DFT results

HSE predicts that the Sc_Cu defect in anti-ReO3 Cu₃N (sublattice concentration 1/24) (remark: doubtful) has a total spin moment m_s of the cell of 0.249 μ_B and a maximum local spin moment of 0.014 μ_B. r2SCAN+rVV10 gives the Cd_Si defect in ringwoodite (Mg₂SiO₄) (x_Cd = 25%) a total spin moment m_s of the cell of 2 μ_B and a maximum local spin moment of 0.424 μ_B.